Calculated properties

SnTe2Se6 in C2/m | r²SCAN+rVV10 | electron affinity of the monolayer: 4.93 eV | monolayer thickness t (top to bottom atomic plane): 3.36 angstrom | bulk interlayer spacing: 6.24 angstrom | distance of closest approach between atoms of different layers: 3.67 angstrom
C26H26Cu2N8O8 in P-1 | r²SCAN+rVV10 | electron affinity of the monolayer: 3.08 eV | monolayer thickness t (top to bottom atomic plane): 8.37 angstrom | bulk interlayer spacing: 6.16 angstrom | distance of closest approach between atoms of different layers: 2.16 angstrom
Cu2PtBr6 in R-3 | r²SCAN+rVV10 | electron affinity of the monolayer: 5.11 eV | monolayer thickness t (top to bottom atomic plane): 2.93 angstrom | relaxation strain of the exfoliated layer: 0.3 % | bulk interlayer spacing: 6.06 angstrom | distance of closest approach between atoms of different layers: 3.80 angstrom
GeSbSe in C2/m | r²SCAN+rVV10 | electron affinity of the monolayer: 4.28 eV | monolayer thickness t (top to bottom atomic plane): 3.37 angstrom | bulk interlayer spacing: 5.82 angstrom | distance of closest approach between atoms of different layers: 3.58 angstrom
Sb2OS2 in P4/nmm | r²SCAN+rVV10 | electron affinity of the monolayer: 4.14 eV | monolayer thickness t (top to bottom atomic plane): 10.34 angstrom | relaxation strain of the exfoliated layer: -0.2 % | bulk interlayer spacing: 13.54 angstrom | distance of closest approach between atoms of different layers: 3.41 angstrom
NpO$_{2}$F$_{2}$ in R$\bar{3}$m | r²SCAN+rVV10 | electron affinity of the monolayer: 7.17 eV | monolayer thickness t (top to bottom atomic plane): 3.46 angstrom | bulk interlayer spacing: 5.00 angstrom | distance of closest approach between atoms of different layers: 2.86 angstrom
Bi$_{2}$MgSe$_{4}$ in R$\bar{3}$m | r²SCAN+rVV10 | electron affinity of the monolayer: 4.48 eV | monolayer thickness t (top to bottom atomic plane): 10.13 angstrom | relaxation strain of the exfoliated layer: -0.2 % | bulk interlayer spacing: 13.00 angstrom | distance of closest approach between atoms of different layers: 3.72 angstrom
VS$_{2}$ in R$\bar{3}$m | r²SCAN+rVV10 | electron affinity of the monolayer: 5.65 eV | net moment μ$_{net}$ of the free-standing layer: 1 μB per formula unit | monolayer thickness t (top to bottom atomic plane): 2.85 angstrom | relaxation strain of the exfoliated layer: 0.0 % | bulk interlayer spacing: 5.84 angstrom | distance of closest approach between atoms of different layers: 3.46 angstrom
AcSI in R-3m | r²SCAN+rVV10 | electron affinity of the monolayer: 3.22 eV | monolayer thickness t (top to bottom atomic plane): 7.83 angstrom | relaxation strain of the exfoliated layer: 0.0 % | bulk interlayer spacing: 11.05 angstrom | distance of closest approach between atoms of different layers: 4.29 angstrom
SiAs$_{2}$Te$_{4}$ in R$\bar{3}$m | r²SCAN+rVV10 | electron affinity of the monolayer: 4.25 eV | monolayer thickness t (top to bottom atomic plane): 10.25 angstrom | relaxation strain of the exfoliated layer: -0.5 % | bulk interlayer spacing: 13.15 angstrom | distance of closest approach between atoms of different layers: 3.76 angstrom
Cd$_{2}$GeCl$_{6}$ in P$\bar{3}$1m | r²SCAN+rVV10 | electron affinity of the monolayer: 3.27 eV | monolayer thickness t (top to bottom atomic plane): 2.91 angstrom | relaxation strain of the exfoliated layer: -0.2 % | bulk interlayer spacing: 5.84 angstrom | distance of closest approach between atoms of different layers: 3.65 angstrom
NiSn$_{2}$F$_{6}$ in P$\bar{3}$ | r²SCAN+U+rVV10 | electron affinity of the monolayer: 3.32 eV | monolayer thickness t (top to bottom atomic plane): 1.76 angstrom | relaxation strain of the exfoliated layer: 0.3 % | bulk interlayer spacing: 4.27 angstrom | distance of closest approach between atoms of different layers: 3.07 angstrom
ZnTeI in C2/m | r²SCAN+rVV10 | electron affinity of the monolayer: 3.67 eV | monolayer thickness t (top to bottom atomic plane): 3.92 angstrom | bulk interlayer spacing: 6.33 angstrom | distance of closest approach between atoms of different layers: 3.65 angstrom
SbOF in Pnma | r²SCAN+rVV10 | electron affinity of the monolayer: 3.15 eV | monolayer thickness t (top to bottom atomic plane): 4.00 angstrom | bulk interlayer spacing: 6.03 angstrom | distance of closest approach between atoms of different layers: 2.75 angstrom
UO$_{2}$Br in Cmcm | r²SCAN+rVV10 | electron affinity of the monolayer: 5.75 eV | monolayer thickness t (top to bottom atomic plane): 7.49 angstrom | relaxation strain of the exfoliated layer: 0.0 % | bulk interlayer spacing: 10.08 angstrom | distance of closest approach between atoms of different layers: 3.86 angstrom
PbAc$_{2}$Br$_{8}$ in C2/m | r²SCAN+rVV10 | electron affinity of the monolayer: 3.38 eV | monolayer thickness t (top to bottom atomic plane): 4.37 angstrom | bulk interlayer spacing: 6.25 angstrom | distance of closest approach between atoms of different layers: 3.78 angstrom